At the r²SCAN+rVV10 level, zinc-blende-type Al₀.₇₅Sc₀.₂₅N alloyed with In at a cation fraction of 8.33% (no applied stress, one SQS realization with cell contents Al₃₂Sc₁₂In₄N₄₈) shows a mean Bader charge of Al of 2.48 e, a mean Bader charge of Sc of 1.87 e, a mean Bader charge of In of 1.49 e and a mean Bader charge of N of -2.25 e.
At the r²SCAN+rVV10 level, (Zn, Zr)-codoped w-AlN with Zn on 25% and Zr on 25% of cation sites (no applied stress, one SQS realization with cell contents Al₂₄Zn₁₂Zr₁₂N₄₈) shows a mean Bader charge of Al of 2.49 e, a mean Bader charge of Zn of 1.09 e, a mean Bader charge of Zr of 2.30 e and a mean Bader charge of N of -2.09 e.
According to r²SCAN+rVV10, AlN (wurtzite), Sc content 16.7% of cation sites ((0001) film, +1% biaxial strain, one Al₄₀Sc₈N₄₈ SQS) has a mean Bader charge of Al of 2.50 e, a mean Bader charge of Sc of 1.89 e and a mean Bader charge of N of -2.40 e.
According to r²SCAN+rVV10, (Zn, V)-codoped w-AlN with Zn on 8.33% and V on 4.17% of cation sites (no applied stress, one SQS realization with cell contents Al₄₂Zn₄V₂N₄₈) has a mean Bader charge of Al of 2.50 e, a mean Bader charge of Zn of 1.10 e, a mean Bader charge of V of 2.00 e and a mean Bader charge of N of -2.36 e.
According to r²SCAN+rVV10, (Mg, Mo)-codoped w-AlN with Mg on 37.5% and Mo on 12.5% of cation sites (no applied stress, one SQS realization with cell contents Al₂₄Mg₁₈Mo₆N₄₈) (remark: an electronic state is unsure) has a mean Bader charge of Al of 2.49 e, a mean Bader charge of Mg of 1.69 e, a mean Bader charge of Mo of 2.23 e and a mean Bader charge of N of -2.16 e.
At the r²SCAN+rVV10 level, layered hexagonal AlN alloyed with Lu (8.33% of the cation sublattice), flat layers imposed (+3% biaxial strain relative to the wurtzite phase's (0001) plane, one Al₄₄Lu₄N₄₈ SQS cell) shows a mean Bader charge of Al of 2.52 e, a mean Bader charge of Lu of 1.91 e and a mean Bader charge of N of -2.47 e.
According to r²SCAN+rVV10, antipolar orthorhombic (Pbca) HfO2 with Al on 6.25% of the cation sites and compensating vacancies on 1.56% of the O sites (clamped to the polar phase's (001) plane at +3% biaxial strain, in its own lowest orientation, one quasi-random Hf30Al2O63 cell) has a mean Bader charge of Al of 2.59 e, a mean Bader charge of Hf of 2.73 e and a mean Bader charge of O of -1.38 e.
According to r²SCAN+rVV10, rock salt AlN with Mg on 2.08% of the cation sites and O on 2.08% of the anion sites (stress-free, one quasi-random Al47MgN47O cell) has a mean Bader charge of Al of 2.55 e, a mean Bader charge of Mg of 1.72 e, a mean Bader charge of N of -2.54 e and a mean Bader charge of O of -1.80 e.
According to r²SCAN+rVV10, tetragonal (P42/nmc) Hf0.5Zr0.5O2 with Al on 6.25% of the cation sites and compensating vacancies on 1.56% of the O sites (clamped to the polar phase's (001) plane at +1% biaxial strain, in its own lowest orientation, one quasi-random Hf15Zr15Al2O63 cell) (remark: the tetragonal cell is distorted, and is tetragonal only on average) has a mean Bader charge of Al of 2.59 e, a mean Bader charge of Hf of 2.72 e, a mean Bader charge of Zr of 2.69 e and a mean Bader charge of O of -1.37 e.
At the r²SCAN+rVV10 level, monoclinic (P21/c) HfO₂ with Al on 6.25% of cation sites and F on 3.12% of anion sites (no applied stress, one SQS realization with cell contents Hf₃₀Al₂O₆₂F₂) shows a mean Bader charge of Al of 2.60 e, a mean Bader charge of Hf of 2.72 e, a mean Bader charge of O of -1.37 e and a mean Bader charge of F of -0.85 e.
At the r²SCAN+rVV10 level, (Ca, Ti)-codoped w-AlN with Ca on 8.33% and Ti on 8.33% of cation sites ((0001) film, +3% biaxial strain, one Al₄₀Ca₄Ti₄N₄₈ SQS) shows a mean Bader charge of Al of 2.49 e, a mean Bader charge of Ca of 1.44 e, a mean Bader charge of Ti of 2.06 e and a mean Bader charge of N of -2.37 e.
According to r²SCAN+rVV10, layered hexagonal AlN co-doped with 16.7 cat% Mg and 8.33 cat% Ta, held flat (-2% biaxial strain relative to the wurtzite phase's (0001) plane, one Al₃₆Mg₈Ta₄N₄₈ SQS cell) has a mean Bader charge of Al of 2.52 e, a mean Bader charge of Mg of 1.69 e, a mean Bader charge of Ta of 2.52 e and a mean Bader charge of N of -2.38 e.
At the r²SCAN+rVV10 level, planar-constrained hexagonal h-Al₀.₆₇Sc₀.₃₃N doped with Hf on 6.25% of cation sites and charge-balanced by 2.08% cation vacancies (no applied stress, one SQS realization with cell contents Al₂₈Sc₁₆Hf₃N₄₈) shows a mean Bader charge of Al of 2.51 e, a mean Bader charge of Sc of 1.88 e, a mean Bader charge of Hf of 2.34 e and a mean Bader charge of N of -2.24 e.
At the r²SCAN+rVV10 level, zinc blende Al0.75Sc0.25N with Si on 6.25% of the cation sites and compensating vacancies on 2.08% of the cation sites (stress-free, one quasi-random Al32Sc12Si3N48 cell) shows a mean Bader charge of Al of 2.48 e, a mean Bader charge of Sc of 1.87 e, a mean Bader charge of Si of 3.14 e and a mean Bader charge of N of -2.32 e.
According to r²SCAN+rVV10, wurtzite Al0.75Sc0.25N with B on 8.33% of the cation sites ((0001) film at -1% biaxial strain, one quasi-random Al32Sc12B4N48 cell) has a mean Bader charge of Al of 2.50 e, a mean Bader charge of B of 2.25 e, a mean Bader charge of Sc of 1.88 e and a mean Bader charge of N of -2.32 e.
According to r²SCAN+rVV10, AlN:Zn (rock salt, 12.5 cation% Zn, 4.17% of N sites vacant for charge compensation) (no applied stress, one SQS realization with cell contents Al₄₂Zn₆N₄₆) has a mean Bader charge of Al of 2.53 e, a mean Bader charge of Zn of 1.14 e and a mean Bader charge of N of -2.46 e.
At the r²SCAN+rVV10 level, (Mg, Ta)-codoped w-AlN with Mg on 25% and Ta on 12.5% of cation sites ((0001) film, +1% biaxial strain, one Al₃₀Mg₁₂Ta₆N₄₈ SQS) shows a mean Bader charge of Al of 2.49 e, a mean Bader charge of Ta of 2.51 e, a mean Bader charge of Mg of 1.70 e and a mean Bader charge of N of -2.30 e.
According to r²SCAN+rVV10, layered hexagonal Al₀.₇₅Sc₀.₂₅N alloyed with La (16.7% of the cation sublattice), flat layers imposed (+1% biaxial strain relative to the wurtzite phase's (0001) plane, one Al₂₈Sc₁₂La₈N₄₈ SQS cell) has a mean Bader charge of Al of 2.48 e, a mean Bader charge of La of 1.77 e, a mean Bader charge of Sc of 1.86 e and a mean Bader charge of N of -2.21 e.
At the r²SCAN+rVV10 level, tetragonal (P42/nmc) ZrO₂ co-doped with 3.12 at.% Al and 3.12 at.% Ta (cation basis) (no applied stress, one SQS realization with cell contents Zr₃₀AlTaO₆₄) shows a mean Bader charge of Al of 2.58 e, a mean Bader charge of Zr of 2.70 e, a mean Bader charge of Ta of 3.02 e and a mean Bader charge of O of -1.35 e.
According to r²SCAN+rVV10, layered hexagonal AlN co-doped with 4.17 cat% Li and 8.33 cat% Ti, held flat (no applied stress, one SQS realization with cell contents Al₄₂Ti₄Li₂N₄₈) has a mean Bader charge of Al of 2.53 e, a mean Bader charge of Ti of 2.06 e, a mean Bader charge of Li of 0.88 e and a mean Bader charge of N of -2.42 e.
According to r²SCAN+rVV10, layered hexagonal AlN alloyed with Sc (33.3% of the cation sublattice), flat layers imposed (+2% biaxial strain relative to the wurtzite phase's (0001) plane, one Al₃₂Sc₁₆N₄₈ SQS cell) has a mean Bader charge of Al of 2.52 e, a mean Bader charge of Sc of 1.86 e and a mean Bader charge of N of -2.30 e.
According to r²SCAN+rVV10, nitrogen-deficient layered hexagonal Al₀.₇₅Sc₀.₂₅N (no buckling allowed) with Mg at a cation fraction of 12.5% compensated by vacancies at 4.17% of the nitrogen positions (no applied stress, one SQS realization with cell contents Al₃₀Sc₁₂Mg₆N₄₆) has a mean Bader charge of Al of 2.50 e, a mean Bader charge of Mg of 1.69 e, a mean Bader charge of Sc of 1.87 e and a mean Bader charge of N of -2.34 e.
According to r²SCAN+rVV10, Al₀.₆₇Sc₀.₃₃N (wurtzite), B content 12.5% of cation sites (no applied stress, one SQS realization with cell contents Al₂₆Sc₁₆B₆N₄₈) has a mean Bader charge of Al of 2.49 e, a mean Bader charge of Sc of 1.89 e, a mean Bader charge of B of 2.25 e and a mean Bader charge of N of -2.26 e.
According to r²SCAN+rVV10, HfO₂:Al,Ta (6.25 and 6.25 cat%, respectively) in the monoclinic P21/c phase (on a (001) polar-phase template at +2% epitaxial strain, in its own energetically favored orientation, one Hf₂₈Al₂Ta₂O₆₄ quasirandom configuration) has a mean Bader charge of Al of 2.60 e, a mean Bader charge of Hf of 2.72 e, a mean Bader charge of Ta of 3.04 e and a mean Bader charge of O of -1.37 e.